Computed values

## BCl3 adsorbed on the clean Mo(110) surface, not dissociated, surface concentration 0.89E14 cm-2
rev-vdW-DF2 results
remark: at best metastable, as a reacted form is lower in r2SCAN+rVV10
shortest bond from adsorbate Cl to surface Mo: 2.55 Å